Task: estimate the optB88-vdW//rev-vdW-DF2 result for CH3C(CH2)CH3 adsorbed on Mo(110) (remark: the same calculation in rev-vdW-DF2 missed its lab check on binding energies).
Answer: harmonic free energy of adsorption at 10 Pa (200 °C) -0.25 eV, harmonic free energy of adsorption at 10 Pa (300 °C) 0.02 eV and harmonic free energy of adsorption at 10 Pa (400 °C) 0.30 eV